DFT results

We ran r2SCAN + SOC on holes in perovskite H3MgNa and found that its Seebeck coefficient at 300 K and a carrier concentration of 1e+18 cm⁻³ is 535 μV K⁻¹, its Seebeck coefficient at 300 K and a carrier concentration of 1e+19 cm⁻³ is 338 μV K⁻¹, its Seebeck coefficient at 300 K and a carrier concentration of 1e+20 cm⁻³ is 157 μV K⁻¹ and its Seebeck coefficient at 300 K and a carrier concentration of 1e+21 cm⁻³ is 83 μV K⁻¹.
When holes in monoclinic Mg2N2Zn in C2/m is calculated with r2SCAN + SOC (remark: The undoped crystal's own electrons and holes change the coefficient by 10 μV/K or more up to 10¹⁹ per cm³ at 900 K, and the second set's often at heavier doping and lower temperature too. Those values hang on the gap, and on giving electrons and holes the same relaxation time. r2SCAN usually makes a gap too narrow. HSE06 gives these bands a gap of 1.71 eV), the Seebeck coefficient at 300 K and a carrier concentration of 1e+18 cm⁻³ is 762 μV K⁻¹, the Seebeck coefficient at 300 K and a carrier concentration of 1e+19 cm⁻³ is 564 μV K⁻¹, the Seebeck coefficient at 300 K and a carrier concentration of 1e+20 cm⁻³ is 366 μV K⁻¹ and the Seebeck coefficient at 300 K and a carrier concentration of 1e+21 cm⁻³ is 176 μV K⁻¹.
When holes in orthorhombic La3NS3 in Pnma is calculated with HSE06 + SOC, the Seebeck coefficient at 300 K and a carrier concentration of 1e+18 cm⁻³ is 647 μV K⁻¹, the Seebeck coefficient at 300 K and a carrier concentration of 1e+19 cm⁻³ is 449 μV K⁻¹, the Seebeck coefficient at 300 K and a carrier concentration of 1e+20 cm⁻³ is 252 μV K⁻¹ and the Seebeck coefficient at 300 K and a carrier concentration of 1e+21 cm⁻³ is 79 μV K⁻¹.
We ran r2SCAN + SOC on holes in MgCdTe2 in R3m and found that its Seebeck coefficient at 300 K and a carrier concentration of 1e+18 cm⁻³ is 450 μV K⁻¹, its Seebeck coefficient at 300 K and a carrier concentration of 1e+19 cm⁻³ is 264 μV K⁻¹, its Seebeck coefficient at 300 K and a carrier concentration of 1e+20 cm⁻³ is 128 μV K⁻¹ and its Seebeck coefficient at 300 K and a carrier concentration of 1e+21 cm⁻³ is 34 μV K⁻¹.
We ran HSE06 + SOC on holes in cubic ordered Ga0.875Al0.125As in F-43m and found that its Seebeck coefficient at 300 K and a carrier concentration of 1e+18 cm⁻³ is 440 μV K⁻¹, its Seebeck coefficient at 300 K and a carrier concentration of 1e+19 cm⁻³ is 248 μV K⁻¹, its Seebeck coefficient at 300 K and a carrier concentration of 1e+20 cm⁻³ is 100 μV K⁻¹ and its Seebeck coefficient at 300 K and a carrier concentration of 1e+21 cm⁻³ is 40 μV K⁻¹.
When holes in SrYO(BO3) in Pnma is calculated with HSE06 + SOC, the Seebeck coefficient at 300 K and a carrier concentration of 1e+18 cm⁻³ is 698 μV K⁻¹, the Seebeck coefficient at 300 K and a carrier concentration of 1e+19 cm⁻³ is 500 μV K⁻¹, the Seebeck coefficient at 300 K and a carrier concentration of 1e+20 cm⁻³ is 304 μV K⁻¹ and the Seebeck coefficient at 300 K and a carrier concentration of 1e+21 cm⁻³ is 122 μV K⁻¹.
When holes in chalcopyrite N2SiZn is calculated with r2SCAN + SOC, the Seebeck coefficient at 300 K and a carrier concentration of 1e+18 cm⁻³ is 647 μV K⁻¹, the Seebeck coefficient at 300 K and a carrier concentration of 1e+19 cm⁻³ is 450 μV K⁻¹, the Seebeck coefficient at 300 K and a carrier concentration of 1e+20 cm⁻³ is 257 μV K⁻¹ and the Seebeck coefficient at 300 K and a carrier concentration of 1e+21 cm⁻³ is 106 μV K⁻¹.
When holes in orthorhombic Ag2SSe2Sn in Cmc21 is calculated with HSE06 + SOC, the Seebeck coefficient at 300 K and a carrier concentration of 1e+18 cm⁻³ is 598 μV K⁻¹, the Seebeck coefficient at 300 K and a carrier concentration of 1e+19 cm⁻³ is 400 μV K⁻¹, the Seebeck coefficient at 300 K and a carrier concentration of 1e+20 cm⁻³ is 209 μV K⁻¹ and the Seebeck coefficient at 300 K and a carrier concentration of 1e+21 cm⁻³ is 66 μV K⁻¹.
We ran r2SCAN + SOC on electrons in the conduction band of rhombohedral B6O18ScSr6Y in R-3 (remark: The electrons are so heavy that they may hop rather than move in bands, which the calculation assumes) and found that its Seebeck coefficient at 300 K and a carrier concentration of 1e+18 cm⁻³ is -695 μV K⁻¹, its Seebeck coefficient at 300 K and a carrier concentration of 1e+19 cm⁻³ is -497 μV K⁻¹, its Seebeck coefficient at 300 K and a carrier concentration of 1e+20 cm⁻³ is -306 μV K⁻¹ and its Seebeck coefficient at 300 K and a carrier concentration of 1e+21 cm⁻³ is -136 μV K⁻¹.
We ran r2SCAN + SOC on holes in orthorhombic BiO7Y3 in Cmcm and found that its Seebeck coefficient at 300 K and a carrier concentration of 1e+18 cm⁻³ is 591 μV K⁻¹, its Seebeck coefficient at 300 K and a carrier concentration of 1e+19 cm⁻³ is 394 μV K⁻¹, its Seebeck coefficient at 300 K and a carrier concentration of 1e+20 cm⁻³ is 206 μV K⁻¹ and its Seebeck coefficient at 300 K and a carrier concentration of 1e+21 cm⁻³ is 74 μV K⁻¹.
When holes in orthorhombic CdCsSe3Y in Cmcm is calculated with HSE06 + SOC, the Seebeck coefficient at 300 K and a carrier concentration of 1e+18 cm⁻³ is 485 μV K⁻¹, the Seebeck coefficient at 300 K and a carrier concentration of 1e+19 cm⁻³ is 293 μV K⁻¹, the Seebeck coefficient at 300 K and a carrier concentration of 1e+20 cm⁻³ is 137 μV K⁻¹ and the Seebeck coefficient at 300 K and a carrier concentration of 1e+21 cm⁻³ is 34 μV K⁻¹.
When electrons in SrGeO3 in Pm-3m is calculated with HSE06 + SOC, the Seebeck coefficient at 300 K and a carrier concentration of 1e+18 cm⁻³ is -289 μV K⁻¹, the Seebeck coefficient at 300 K and a carrier concentration of 1e+19 cm⁻³ is -117 μV K⁻¹ and the Seebeck coefficient at 300 K and a carrier concentration of 1e+20 cm⁻³ is -30 μV K⁻¹.